Computed values

When ScBi2FeO6 [No. 146] (+2% biaxial strain in the (0001) plane) is calculated with DFT (PBEsol) (remark: not the ground state; doubtful), the effective mass of electrons is 3.69 m₀.